compound & symmetry & method & average volume per atom [Å^3/atom] \\
\hline
monoclinic AgH4SbO4 & P2/m & PBE+D3(BJ) & 11 \\